First-principles data

At the LAK with a full core hole on r²SCAN geometries level, an O atom (neighbours Ga at 1.90 Å (which has 4 O), In at 2.20 Å (7 O), In at 2.21 Å (6 O), In at 2.57 Å (6 O); 3.27 Å from the defect) at an O vacancy (charge 0; the missing O was bonded to 2 Ga and 1 Zn; nearest metals Ga at 1.4 Å, Zn at 1.4 Å, Ga at 2.1 Å, Zn at 3.5 Å and Zn at 3.6 Å) in amorphous InGaZnO4 generated with a cooling rate of 3 K/ps (1 eV broadening, energies calibrated against the measured ZnO peak) (remark: such values missed their lab check; a learned potential made the glass) shows an O K-edge absorption onset at a cross section of 0.25 Mb of 531.81 eV, an intensity-weighted mean energy of the O K-edge absorption (528–548 eV) of 538.14 eV, a X-ray absorption peak energy Ep (O K edge, 1st of 3 peaks) of 533.1 eV, a position of the 2nd of 3 oxygen K-edge absorption peaks of 536.8 eV and an energy of the 3rd of 3 absorption maxima at the oxygen K edge of 538.6 eV.